Computed values

Crystal; Case; Theory; Remark; Result
gas-phase reaction AsCl2(OEt) → AsCl2 + OEt; -; PBE0-D3(BJ); not checked against measurements; "BDE at 298 K 292.3 kJ/mol; ΔS of reaction at T = 298 K and p = 1 bar 190 J/(mol K)"
ZrF4 (β polymorph), (100) surface; reaction Zr* + 4 F* + 3 SiI4(g) → Zr vacancy + ZrFI3(g) + 3 SiFI3(g) at a top Zr atom (originally bonded to 6 F), 1.54 nm² slab cell; HSE06-D3(BJ)//r2SCAN+rVV10; r2SCAN+rVV10 missed its lab check on which materials etch; ΔE_overall per atom removed 2.59 eV
free-standing monolayer 1H-MoS2 with a 21.8°, Mo-Mo-bonded 5-7 tilt boundary and one adsorbed Hf atom; relaxed adsorption geometry; r2SCAN+rVV10; this method missed its lab check; distance of the atom from the monolayer mid-plane 1.92 Å
amorphous ZrO2 on amorphous Al2O3; "Zr atom (bonded to 7 O at 2.04 to 2.31 Å; 2.9 Å from the defect's centre; 3.1 Å into the amorphous ZrO2 from the interface) at an O vacancy (charge +1; spin moment 1 μB; 1.7 Å into the amorphous ZrO2 from the interface) in a stack"; HSE06 ΔSCF; "atoms' shifts narrowly missed their lab check; one small model of the interface; the mean of any spin-split line; includes a wider rearrangement of the stack; the carrier is trapped on other atoms nearby; includes a move of the unpaired electrons, which photoemission may not show"; Zr 3d binding energy shift with respect to the same atom without the defect -0.85 eV